First-principles data

1. bare rutile-phase SnO<sub>2</sub> (110) substrate, Cl atom (bonded to Sn of the surface) of the adsorbed product of the step HfCl4 → HfCl3* + Cl*, surface concentration Γ = 0.78 nm⁻²: r²SCAN ΔSCF on r²SCAN+rVV10 geometries (remark: not checked against measurements; the product may have lower forms) chemical shift ΔE<sub>b</sub> of the chlorine 2p3/2 binding energy relative to chlorine bonded to hafnium in HfCl<sub>4</sub> vapour -1.93 eV, Cl 2p3/2 initial-state shift vs. Hf-bound Cl in HfCl<sub>4</sub>(g) -0.66 eV, core-hole screening part of the Cl 2p3/2 CLS relative to Cl bonded to Hf in an isolated HfCl<sub>4</sub> molecule -1.27 eV
2. a-In–Ga–Zn–O with cation ratio In:Ga:Zn = 2:1:1, O atom (neighbours Ga at 1.90 Å (which has 4 O), In at 2.12 Å (5 O), In at 2.29 Å (6 O), In at 2.32 Å (5 O)), melt-quench model no. 5, without defects: r2SCAN meta-GGA (remark: not checked against measurements; a learned potential made the glass) O 1s binding energy shift without final-state effects, relative to the O average in the defect-free film 0.43 eV
3. bare β-Si3N4(0001), surface Si atom (bonded to 3 N, and to S of the adsorbate; 0.3 Å below the adsorbate-free surface's top heavy atom) beside intact adsorbed H2S, coverage 0.67 per nm²: r²SCAN ΔSCF on r²SCAN+rVV10 geometries (remark: its lab check passed, but had no case like this; the surface is metastable, as it has a lower form; at best metastable, as a reacted form is lower) Si 2p3/2 XPS binding energy referred to the vacuum level of the surface before adsorption and calibrated to a single measured peak 107.01 eV, ΔBE(Si 2p3/2) vs. the substrate peak 0.20 eV, initial-state Si 2p3/2 chemical shift referenced to the substrate signal 0.26 eV, final-state relaxation term in BE(Si 2p3/2) − BE(substrate Si 2p3/2) -0.06 eV
4. perovskite SrTiO3, (001) film at +2% biaxial strain, space group Ima2, pseudocubic axes a ≤ b, single domain at 0 K and fixed strain: r²SCAN+rVV10 with PBEsol's Born charges and ε∞ (remark: this method missed its lab check; the cell is polar, so this may be a frozen ferroelectric's response; omits the quantum motion that keeps real SrTiO3 non-polar) mean zero-frequency dielectric permittivity ε(0) 77.0, out-of-plane static dielectric constant 96.6, static κ along the a axis 67.2, total (electronic + ionic) dielectric constant along b 67.2, zero-frequency relative permittivity for E ∥ c 96.6
5. (101) face of alpha-cristobalite SiO<sub>2</sub> carrying 4.9 hydroxyls per square nanometre as single silanols, N atom (in C8H23HfN4; bonded to N, 2 C and Hf) of the adsorbed product of the step O-Hf(NEtMe)3* + Me2NNH2 → O-Hf(NEtMe)2(NHNMe2)* + HNEtMe (earlier: Hf(NEtMe)4 binds at O-H and loses NEtMe as HNEtMe), surface concentration Γ = 0.61 nm⁻²: r²SCAN on r²SCAN+rVV10 geometries (remark: the product may have lower forms) N Bader charge (ground state) -0.86 e, Bader charge of N with the core hole (hole charge included) -0.91 e, Bader electrons gained by the adsorbate upon core-hole creation (overestimates the charge transfer) 0.12
6. gamma-InSe [R3m], interstitial As, in the growth that favours it most, with chemical potentials relative to the elements of -0.14 eV for As: r²SCAN+rVV10 with HSE06 band edges (remark: a lower state may be missing; not checked against measurements) formation energy at the VBM for charge state +1 1.72 eV, formation energy at the VBM for charge state 0 2.03 eV, formation energy at the VBM for charge state -1 2.84 eV, E<sub>form</sub> (E<sub>F</sub> at midgap) 2.03 eV
7. otherwise H-covered 4H-SiC(0001), reaction BH2* → BH* + H* (decomposition of an adsorbed fragment; the group's H moves to a surface Si atom that is two bonds from its site) at two neighbouring top atoms (Si-BH2 and bare Si), 0.98 nm² cell: transition-state theory on rev-vdW-DF2//r²SCAN+rVV10 (remark: r2SCAN+rVV10 missed its lab check on barriers) decadic logarithm of the kinetic constant for passing over the barrier, k in s⁻¹, at 1100 °C 10.2, decadic logarithm of the kinetic constant for passing over the barrier, k in s⁻¹, at 1350 °C 10.6, decadic logarithm of the kinetic constant for passing over the barrier, k in s⁻¹, at 1600 °C 10.8
8. one K atom on free-standing monolayer 1H-MoTe2 with O in place of one Te of the upper face, where it lands from below: r²SCAN+rVV10 Bader charge of K 0.88 e, local magnetic moment on the K atom from Hirshfeld partitioning 0.00 μ_B, total spin magnetic moment 1 μ_B, nearest-neighbor K–Te distance 3.39 Å
9. gas-phase reaction TiBr4 → TiBr3 + Br: a collision-limit estimate on CCSD(T)//PBE0-D3(BJ) (remark: not checked against measurements) log₁₀ of the upper-bound high-pressure-limit rate coefficient in s⁻¹ at 200 °C -17.3, log₁₀ of the upper-bound high-pressure-limit rate coefficient in s⁻¹ at 300 °C -11.2, log₁₀ of the upper-bound high-pressure-limit rate coefficient in s⁻¹ at 400 °C -7.0
10. amorphous WO<sub>3</sub> with one added Cu atom, midgap Fermi level: HSE06 on r²SCAN geometries (remark: not checked against measurements; a learned potential made the glass) lowest-energy charge state 2 e
11. bond scission of adsorbed WO<sub>2</sub>Cl<sub>2</sub> that gives WOCl<sub>2</sub>* and O* on tungsten (110): optB88-vdW//rev-vdW-DF2 (remark: the same calculation in rev-vdW-DF2 missed its lab check; the saddle has no imaginary mode on a rigid slab; it probably has a faster way to split; further bonds break past the saddle) apparent activation barrier, referenced to the gas-phase reactant -3.78 eV
12. gas-phase reaction GeCl3(NEt2) → GeCl2(NEt2) + Cl: a collision-limit estimate on r²SCAN-D4//PBE0-D3(BJ) (remark: not checked against measurements) log₁₀ of the upper-bound high-pressure-limit rate coefficient in s⁻¹ at 200 °C -21.2, log₁₀ of the upper-bound high-pressure-limit rate coefficient in s⁻¹ at 300 °C -14.5, log₁₀ of the upper-bound high-pressure-limit rate coefficient in s⁻¹ at 400 °C -9.8
13. the reactant complex of the gas-phase oxidative addition RuCl2(CO)2 + HCl → RuHCl3(CO)2, singlet: r²SCAN-D4//ωB97X-D3(BJ) (remark: not checked against measurements) enthalpy at 298 K with respect to the infinitely separated reactants -56.5 kJ mol⁻¹
14. aqueous [Ce(HPO<sub>4</sub>)(H<sub>2</sub>O)<sub>8</sub>]⁺ ion, tricapped trigonal prismatic, doublet, ligand bound by 1 phosphoryl O, protonated at phosphoryl O; ligand, in any protonation state: phosphate: B3LYP-D4/C-PCM with no outer waters highest harmonic vibrational frequency 3839 cm⁻¹
15. WC [#187], WC-type crystal, [-12-10] shear loading on (10-10), cell otherwise free to relax: r2SCAN meta-GGA shortest W–C bond length at peak stress among bonds present in the unstrained crystal 2.11 Å, maximum W–C bond length at peak stress (bonds as defined in the unstrained crystal) 2.31 Å
16. La4C2Cl5 [Immm], r2SCAN structure, axes a < b < c: r²SCAN with spin–orbit coupling + Boltzmann transport with a constant mean free path (remark: not checked against measurements; without dispersion, so weakly bound layers or chains may lie too far apart) Δρ<sub>⊥</sub>/ρ<sub>0</sub> (orbital, averaged over three axes, Bλ = 100 T·nm) 0.95 %, Δρ<sub>⊥</sub>/ρ<sub>0</sub> (orbital, averaged over three axes, Bλ = 1000 T·nm) 54 %, three-axis-averaged longitudinal orbital magnetoresistance at Bλ = 100 T·nm 0.54 %, three-axis-averaged longitudinal orbital magnetoresistance at Bλ = 1000 T·nm 9.8 %
17. reaction Ru(C2H5)Cp(CO)2* + O* → Ru(CH3CH)Cp(CO)2* + OH* on Ru(0001): rev-vdW-DF2 (remark: this method missed its lab check) barrier height from the separately adsorbed reactants 1.31 eV
18. reaction Sn(SiH<sub>3</sub>)<sub>4</sub>(g) + e⁻ → Sn(SiH<sub>3</sub>)<sub>3</sub>⁺(g) + SiH<sub>3</sub>⁻(g) + e⁻: ωB97M-V//ωB97X-D3(BJ) (remark: not checked against measurements) 0 K thermochemical threshold energy 8.07 eV
19. indium zinc oxide (amorphous, 1 In per 3 Zn), Zn atom (neighbours O at 1.94, 1.97, 2.03 and 2.24 Å; nearest metal Zn at 2.75 Å; 2.28 Å from the defect) at an O vacancy (charge +1; the missing O was bonded to 2 In and 2 Zn; nearest metals In at 1.8 Å, Zn at 2.3 Å, In at 2.6 Å, Zn at 3.2 Å and Zn at 3.3 Å): HSE06 on r²SCAN geometries (remark: a learned potential made the glass; it may ionize in a larger cell; this form is never the stable one in HSE06) site-projected s spin magnetisation (PAW sphere) 0.004 electrons, p-orbital spin population in the atom's PAW sphere 0.005 electrons, local d spin magnetization in the PAW sphere 0.004 electrons
20. elementary step *SiHOC(CH<sub>3</sub>)(CHC(CH<sub>3</sub>)(O)) → *acac + *SiH over Si-terminated RhSi(011) (MnP-type cell with b < a < c), acac: acetylacetonate: harmonic transition-state theory on rev-vdW-DF2 (remark: this method missed its lab check on barriers) log10 of the forward rate constant in s⁻¹ at 200 °C -0.2, log10 of the forward rate constant in s⁻¹ at 300 °C 2.4, log10 of the forward rate constant in s⁻¹ at 400 °C 4.2, base-10 logarithm of the per-site reverse rate constant in s⁻¹ at 300 °C and unit coverages 10.4
21. Si adatom on the ThSi<sub>2</sub>-type LaSi<sub>2</sub>(112) surface with Si termination, unreconstructed surface, lowest-energy termination: RPBE + transition-state theory with r²SCAN vibrations (remark: the same calculation in r2SCAN missed its lab check on pure metals' adatoms; this ideal face wouldn't be stable in equilibrium) log10 D of the defect itself, not weighted by its concentration, in cm²/s at 300 °C across [-110] -12.0
22. dissociative ionization of gaseous NiPr<sub>2</sub> by electron impact to give CH<sub>3</sub>CHNCH(CH<sub>3</sub>)<sub>2</sub> + CH<sub>3</sub>⁺ + 2 e⁻, parent molecule: diisopropylaminyl radical: ωB97M-V//ωB97X-D3(BJ) (remark: not checked against measurements) 0 K thermochemical threshold energy 10.53 eV
23. bare cobalt(0001), MoO2Cl2 adsorbed on a full inhibitor layer of aniline (bound by aniline → C6H6N* + ½ H2; 2.0 per nm²), less one molecule per cell,, supercell area of 1.47 nm²: r²SCAN+rVV10 minimum Mo(molecule)–Co(surface) distance 2.35 Å, Mo height of the precursor above the pristine layer's top heavy atom -0.2 Å, net molecular charge in the adsorbed state (Bader partitioning) -1.52 e
24. HfF4(100), reaction Hf(CH3COO)2* + 2 F* → Hf vacancy + HfF2(CH3COO)2(g) at a top Hf atom (originally bonded to 6 F), 1.52 nm² cell: ωB97M-V//r²SCAN+rVV10 (remark: not checked against measurements) etch product desorption energy 5.15 eV